formula; space group; method; rms displacement along one axis at 0 K (Bi) [Å]; rms displacement along one axis at 0 K (Fe) [Å]; rms displacement along one axis at 0 K (Sn) [Å]; rms displacement along one axis at 0 K (O) [Å]
Bi2FeO6Sn; P2_1/c; r²SCAN+U; 0.033; 0.043; 0.031; 0.060